Computed values

| Crystal | Symmetry | Case | Functional | Remark | Result |
|---|---|---|---|---|---|
| TaCoB2 | Pnma, orthorhombic | r2SCAN structure, axes b < a < c | r2SCAN+SOC | - | areal ballistic conductance for transport normal to the (001) plane 0.244 ×10¹⁵ S/m²; areal ballistic conductance for transport normal to the (100) plane 0.207 ×10¹⁵ S/m²; areal ballistic conductance for transport normal to the (010) plane 0.236 ×10¹⁵ S/m²; areal ballistic conductance for transport normal to the (110) plane 0.240 ×10¹⁵ S/m²; areal ballistic conductance for transport normal to the (101) plane 0.233 ×10¹⁵ S/m²; areal ballistic conductance for transport normal to the (011) plane 0.242 ×10¹⁵ S/m² |
| amorphous sp²-bonded BN | - | one NH3 molecule, at one cell's bottleneck, in a ring of 7 B and 7 N atoms, centred 1.29 Å from the nearest atom of the undisturbed glass, closest contact N to B 1.45 Å | transition-state theory on r2SCAN+rVV10 | not checked against measurements; the glass is a bond-switching model; bonds of the glass change; may hold only below about 10^-11 Pa; for the intact gas, which may also react with the glass; a lower path may be missing; uncertain by an order of magnitude or more; a real film may be far more permeable | common logarithm of that cell's permeation coefficient in mol/(m s Pa) for a dilute gas at 25 °C -68.9 |
| wurtzite AlN with Mg on 12.5% of the cation sites and Hf on 12.5% of the cation sites, with the dopants filling adjacent basal planes in turn | - | stress-free, Al36Mg6Hf6N48 cell | r2SCAN+rVV10 | - | density ρ 4.421 g/cm³; ω_eff,⊥ of the polar phonons (⊥ c) 622 1/cm; effective polar phonon frequency parallel to c 591 1/cm |
| bond scission of adsorbed SiClCH2CHCH2 that gives CH2CHCH2* and SiCl* on the Si-terminated (111) surface of NiSi2 | - | - | RPBE//rev-vdW-DF2 | - | forward activation barrier from the adsorbed reactant 0.53 eV |
| amorphous Al2O3 with 7.2 OH per nm² | - | reaction OH* + BuCCH → C6H9* + H2O (BuCCH = 1-hexyne), 1.11 nm² cell | r2SCAN+rVV10 | one patch of a glass that a learned potential made; the slab has a lower form | Bader charge of the reacting O atom at the transition state -1.31 e; Bader charge of the reacting C atom at the transition state -0.12 e; Bader charge of the reacting H atom at the transition state 0.55 e |
| CH2C(O)CHC(CH2)O adsorbed on Rh(111) precovered with 6.0 CO per nm² | - | 1.01 nm² cell | r2SCAN+rVV10//rev-vdW-DF2 | the same calculation in rev-vdW-DF2 missed its lab check on clean surfaces; the slab's lower magnetic state isn't used | formation energy relative to CH4(g), H2O(g) and H2(g) 5.04 eV; coverage-induced change in adsorption energy from the clean surface (positive if weaker) 0.27 eV |
| Rh3Te4 | C2/m, monoclinic | r2SCAN structure, axes b < c < a | r2SCAN+SOC + Boltzmann transport with a constant relaxation time | the same calculation in r2SCAN missed its lab check on Hall coefficients for a constant mean free path; a component's sign depends on the scattering that is assumed | low-field ordinary Hall constant at 295 K, averaged over field directions (positive if hole-like) 2.19 ×10⁻¹⁰ m³/C |
| Ta(NH)F(ads) → TaNF(ads) + H(ads) on ε-TaN(10-11) (N termination) | - | - | RPBE//rev-vdW-DF2 | this method puts whole depositions too far uphill | energy of reaction with all species adsorbed separately -0.59 eV |
| gaseous Ga(allyl)Me | - | name: (allyl)(methyl)gallium | binary-encounter-Bethe (BEB) theory on Hartree-Fock orbitals with an ωB97M-V threshold | not checked against measurements | total cross section for ionization by electron impact at 50 eV 13.4 Å²; total cross section for ionization by electron impact at 70 eV 13.9 Å²; total cross section for ionization by electron impact at 100 eV 13.4 Å²; total cross section for ionization by electron impact at 200 eV 10.6 Å²; total cross section for ionization by electron impact at 500 eV 6.34 Å²; total cross section for ionization by electron impact at 1000 eV 3.91 Å² |
| initially bare rutile TiO2(110), after replacing 2.6 O per nm² by 2 F each | - | reaction O(surface) + F2(g) → 2 F(surface) + 1/2 O2(g), 1.15 nm² cell | r2SCAN+rVV10 | not checked against measurements; sensitive to the slab's thickness | mean energy of reaction for building up this coverage from zero -5.00 eV |
| HF-aided breaking of the Si-Br bond of SiH3-Br by H2O under aqueous conditions | - | 3 further explicit waters, etchant at 1 mol/L, associative path | PBE0-D3(BJ)/SMD//B3LYP-D4 | this method missed its lab check; rough, as its top isn't a saddle | Gibbs free energy of activation ΔG‡ at 25 °C for the greatest climb from the reactants or any previously reached minimum (whether or not on the path) 34.3 kJ mol⁻¹; per-bond log10 TST rate (rate in s⁻¹) for 1 M etchant at T = 25 °C 6.8 |
| reactant complex of the gas-phase oxygen transfer WO3 + CO → WO2 + CO2 | - | singlet | PBE0-D3(BJ)//ωB97X-D3(BJ) | not checked against measurements | enthalpy at 298 K with respect to the infinitely separated reactants -142.7 kJ mol⁻¹ |